According to PBEsol, the Zr-Ta-Ag compound ZrTaAg in P4/nmm (remark: without LO-TO splitting) has a highest Γ-point phonon frequency of 185 cm^-1.

According to MACE-MPA-0 (machine-learned potential), the Ba-Sr-Au compound Ba₅Sr₂Au₂ in P3̄m1 (remark: without LO-TO splitting) has a highest Γ-point phonon frequency of 81 cm^-1.

At the PBEsol level, the titanium tungsten nickel silicide TiWNi₂Si₂ in P2₁/m (remark: without LO-TO splitting) shows a highest Γ-point phonon frequency of 440 cm^-1.

At the AM05 level, the thallium mercury bromide Tl₂HgBr₄ in C2/m (remark: doubtful: it relaxed to a cell whose proportions differ from the given one's by over 8%; without LO-TO splitting) shows a highest Γ-point phonon frequency of 161 cm^-1.

At the PBEsol level, CdBiSb in P3m1 (remark: without LO-TO splitting) shows a highest Γ-point phonon frequency of 111 cm^-1.

At the SevenNet-0 (machine-learned potential) level, Hf2Ti2BiSb in I4mm (remark: without LO-TO splitting) shows a highest Γ-point phonon frequency of 228 cm^-1.

At the PET-OMat-S (machine-learned potential) level, the cesium tantalum iodide Cs₂TaI₆ in Fm3̄m (remark: without LO-TO splitting) shows a highest Γ-point phonon frequency of 146 cm^-1.

According to SevenNet-l3i5 (machine-learned potential), the cesium gold hydride Cs₂AuH₅ in I4mm (remark: without LO-TO splitting) has a highest Γ-point phonon frequency of 1791 cm^-1.